Crystal & System & Functional & Remark & Result \\
\hline
amorphous In-Ga-Zn-O (In:Ga:Zn = 3:1:1) & In atom (bonded to 6 O at 2.13 to 2.24 Å), defect-free, melt-quenched sample 6 & r²SCAN & such values missed their lab check, which had only other elements; a learned potential made the glass & C_Q(¹¹⁵In) 144 MHz; η (EFG) 0.68 \\
amorphous In-Zn oxide (In:Zn = 5:1) & In atom (bonded to 6 O at 2.09 to 2.26 Å), defect-free, quenched sample 3 & r²SCAN & such values missed their lab check, which had only other elements; a learned potential made the glass & C_Q(¹¹⁵In) -227 MHz; η (EFG) 0.23 \\
amorphous In-Ga oxide (In:Ga = 2:1) & In atom (bonded to 6 O at 2.09 to 2.38 Å), defect-free, quenched sample 8 & HSE06 on r2SCAN geometries & such values missed their lab check, which had only other elements; a learned potential made the glass & C_Q(¹¹⁵In) -215 MHz \\
amorphous oxide of In and Zn in the atomic ratio 2:1 & In atom (bonded to 6 O; 3.96 Å from the defect) at an O vacancy holding one H (charge -1; as H on metal; the missing O was bonded to 2 In and 2 Zn; nearest metals Zn at 2.1 Å, Zn at 2.2 Å, In at 2.5 Å, In at 2.5 Å and In at 3.2 Å) & r²SCAN & such values missed their lab check, which had only other elements; a learned potential made the glass; the structure isn't a minimum in HSE06; it may ionize in a larger cell; metals trap two of the electrons, and in HSE06 such forms are almost never as stable as charge +1; includes a lasting rearrangement of the glass & C_Q(¹¹⁵In) 213 MHz; η (EFG) 0.69 \\
amorphous In-Ga oxide (In:Ga = 3:1) & In atom (bonded to 5 O; 2.76 Å from the defect) at interstitial H (charge -1; as H on metal; nearest metals In at 1.8 Å, In at 2.1 Å, In at 2.8 Å, In at 2.9 Å and In at 3.5 Å) & HSE06 on r2SCAN geometries & such values missed their lab check, which had only other elements; a learned potential made the glass; usually not the lowest form at this charge & C_Q(¹¹⁵In) -229 MHz \\
amorphous oxide of In and Zn in the atomic ratio 1:2 & In atom (bonded to 5 O; to 4 O without the defect; 3.88 Å from the defect) at interstitial H (charge -1; as a hydroxyl; nearest metals Zn at 2.4 Å, Zn at 2.4 Å, In at 2.6 Å, In at 2.7 Å and Zn at 2.7 Å) & LAK on r2SCAN geometries & such values missed their lab check, which had only other elements; a learned potential made the glass; it may ionize in a larger cell; metals trap two of the electrons, and in HSE06 such forms are almost never as stable as charge +1; includes a lasting rearrangement of the glass & C_Q(¹¹⁵In) 233 MHz \\
amorphous In-Ga-Zn-O (In:Ga:Zn = 10:1:1) & In atom (bonded to 5 O; 2.56 Å from the defect) at interstitial H (charge -1; as a hydroxyl; nearest metals Ga at 2.4 Å, In at 2.6 Å, In at 2.7 Å, In at 2.7 Å and In at 3.2 Å) & LAK on r2SCAN geometries & such values missed their lab check, which had only other elements; a learned potential made the glass; metals trap two of the electrons, and in HSE06 such forms are almost never as stable as charge +1; includes a lasting rearrangement of the glass & C_Q(¹¹⁵In) 200 MHz \\
amorphous In-Ga-Zn-O (In:Ga:Zn = 3:2:1) & In atom (bonded to 5 O; 3.12 Å from the defect) at interstitial H (charge +1; as a hydroxyl; nearest metals Zn at 2.4 Å, Ga at 2.5 Å, Zn at 2.5 Å, In at 2.9 Å and In at 3.1 Å) & r²SCAN & such values missed their lab check, which had only other elements; a learned potential made the glass & C_Q(¹¹⁵In) 147 MHz; η (EFG) 0.30 \\